Calculations on the reaction CH3CHCHC* → CH3CCHC* + H* on Al/Ru-terminated RuAl(110) with optB88-vdW//rev-vdW-DF2 (remark: not checked against measurements) yield an energy change of the surface reaction, each species adsorbed on its own of 0.12 eV.
Calculations on the reaction Hf(HN(CH3)2)(N(CH3)2)Cp(NH)* → Hf(N(CH3)2)Cp(NH)* + HN(CH3)2* on Hf/N-terminated HfN(100) with r2SCAN+rVV10//rev-vdW-DF2 (remark: this method puts whole depositions too far uphill) yield an energy change of the surface reaction, each species adsorbed on its own of -1.07 eV.
With ωB97M-V//r2SCAN+rVV10 with a CCSD(T) cluster correction, we obtain for the reaction O-AlEt2* + OH → O-AlEt(OH)* + Et (ligand's substitution by a radical; following O-H* + AlEt3 → O-AlEt2* + C2H6; the grafted Al is bonded to one O and one OH of the surface) on α-cristobalite SiO2(101) surface with a single-silanol density of 4.9 nm⁻² (1.63 nm² cell) (remark: not checked against measurements) a reaction energy from separated reactants to separated products of -2.41 eV, an energy change from separated reactants to products still adsorbed on the surface of -2.72 eV and an E_des (product) of 0.32 eV.
With rev-vdW-DF2, we obtain for O*-assisted transformation of adsorbed Pt(acac) into Pt(CH3C(O)CHC(CH2)O)* on Pt(111), with OH* as co-product (acac: acetylacetonate) (remark: this method puts whole depositions too far uphill) an energy change of the surface reaction, each species adsorbed on its own of -0.21 eV.
Calculations on CHCHCC(ads) → C2H2(ads) + C2(ads) on mixed-terminated (Co/Si) CoSi2(110) with optB88-vdW//rev-vdW-DF2 (remark: not checked against measurements) yield an energy change of the surface reaction, each species adsorbed on its own of 0.16 eV.
With HSE06-D3(BJ)//r2SCAN+rVV10, we obtain for the ligand transfer F* + AlCl(CH3)2 → Cl* + AlF(CH3)2, which hands Cl to a top Ga atom (originally bonded to 3 F and 2 O; already with 1 Cl in place of as many F) on fluorinated (010)-oriented beta-phase Ga2O3, fluorine areal density 11.6×10¹⁴ cm⁻² (1.37 nm² cell) (remark: not checked against measurements; other bonds change too; the ligand ends on another atom; the surface is metastable, as it has a lower form) a ΔE_rxn from the most strongly bound state found to the separated products of 2.22 eV.
Calculations on Cu(P(CH3)3)(ads) → Cu(ads) + P(CH3)3(ads) on θ-CuAl2(101) (Al/Cu-terminated) with RPBE//rev-vdW-DF2 (remark: this method puts whole depositions too far uphill) yield an energy change of the surface reaction, each species adsorbed on its own of 0.29 eV.
With optB88-vdW//rev-vdW-DF2, we obtain for the reaction HfF* → Hf* + F* on Si-terminated HfSi(210) (axes b < c < a) (remark: this method puts whole depositions too far uphill) an energy change of the surface reaction, each species adsorbed on its own of 0.92 eV.
With rev-vdW-DF2, we obtain for the reaction Ta(CH3)* → Ta(CH2)* + H* on N-terminated ε-TaN(10-11) (remark: this method puts whole depositions too far uphill) an energy change of the surface reaction, each species adsorbed on its own of -0.57 eV.
With r2SCAN+rVV10, we obtain for the etch step *PH2 + *PH → *P + PH3(g) (PH3 forming from PH2 and a neighbouring PH; once the site has reacted with 3 HCl) on bare InP(110) surface (1.47 nm² cell) (remark: not checked against measurements; the initial surface may have a lower form; the reference surface relaxed to a lower form) a reaction energy to the separated products of 1.37 eV and a surface reaction energy before product desorption of 0.16 eV.
With optB88-vdW//rev-vdW-DF2, we obtain for SiCl2N(CH3)2(a) → SiClN(CH3)2(a) + Cl(a) on the Si-terminated (110) face of Mo5Si3 (remark: not checked against measurements) an energy change of the surface reaction, each species adsorbed on its own of -0.49 eV.
With rev-vdW-DF2//r2SCAN+rVV10, we obtain for the reaction C(CH3)3* → H* + CH2C(CH3)2(g) (β-hydride elimination; the group's β H atom goes to the In atom that bore the alkyl) at two bonded surface atoms (In-C(CH3)3 and bare Sb) on otherwise unpassivated InSb(110) surface (1.80 nm² cell) (remark: not checked against measurements) a reaction energy to the separated products of 0.94 eV.